First-principles data

We ran transition-state theory on r2SCAN+rVV10 on the etch step (*Si)2(*SiF)Si• + NF3(g) → (*Si)2(*SiF)SiF + NF2(g) (the dangling bond taking F from NF3) on Si(100)-(2×1), with one F on each dimer atom (1.18 nm² cell) (remark: this method missed its lab check on barriers; semilocal DFT tends to lower or remove radicals' barriers) and found that its log10 of the elementary-step rate per free surface site in s⁻¹ from the gas at p = 1 Torr and T = 25 °C is 3.2, its log10 of the elementary-step rate per free surface site in s⁻¹ from the gas at p = 1 Torr and T = 250 °C is 3.1, its log10 of the elementary-step rate per free surface site in s⁻¹ from the gas at p = 1 Torr and T = 600 °C is 3.3, its base-10 logarithm of the first-order rate constant in s⁻¹ for reaction of the adsorbed reactant at 25 °C is 9.9, its base-10 logarithm of the first-order rate constant in s⁻¹ for reaction of the adsorbed reactant at 250 °C is 11.2 and its base-10 logarithm of the first-order rate constant in s⁻¹ for reaction of the adsorbed reactant at 600 °C is 12.0.
We ran transition-state theory on HSE06-D3(BJ)//r2SCAN+rVV10 on the reaction O-H* + SiH4 → O-SiH3* + H2 (first ligand exchange) on amorphous SiO2 with 4.1 OH per nm² (1.45 nm² cell) (remark: r2SCAN+rVV10 missed its lab check on barriers; one patch of a glass that a learned potential made) and found that its common logarithm of the barrier-crossing frequency per free site, in s⁻¹, from the gas at 1 Torr and 100 °C is -13.3, its common logarithm of the barrier-crossing frequency per free site, in s⁻¹, from the gas at 1 Torr and 200 °C is -10.1, its common logarithm of the barrier-crossing frequency per free site, in s⁻¹, from the gas at 1 Torr and 300 °C is -8.0, its common logarithm of the barrier-crossing frequency per free site, in s⁻¹, from the gas at 1 Torr and 400 °C is -6.5, its log₁₀ of the first-order rate constant for reaction from the adsorbed state, in s⁻¹, at 100 °C is -9.0 and its log₁₀ of the first-order rate constant for reaction from the adsorbed state, in s⁻¹, at 200 °C is -4.8.
We ran transition-state theory on rev-vdW-DF2//r2SCAN+rVV10 on the reaction SiHCl3(g) → SiHCl2* + Cl* (dissociative adsorption) at the two atoms of one dimer (bare Si and bare Si) on otherwise H-covered Si0.5Ge0.5(001)-2×1 (2.46 nm² cell) (remark: r2SCAN+rVV10 missed its lab check on barriers; one random arrangement of the alloy) and found that its common logarithm of the barrier-crossing frequency per free site, in s⁻¹, from the gas at 1 Torr and 400 °C is 1.5, its common logarithm of the barrier-crossing frequency per free site, in s⁻¹, from the gas at 1 Torr and 600 °C is 1.5, its common logarithm of the barrier-crossing frequency per free site, in s⁻¹, from the gas at 1 Torr and 800 °C is 1.5, its common logarithm of the barrier-crossing frequency per free site, in s⁻¹, from the gas at 1 Torr and 1000 °C is 1.6, its log₁₀ of the first-order rate constant for reaction from the adsorbed state, in s⁻¹, at 400 °C is 9.8 and its log₁₀ of the first-order rate constant for reaction from the adsorbed state, in s⁻¹, at 600 °C is 10.2.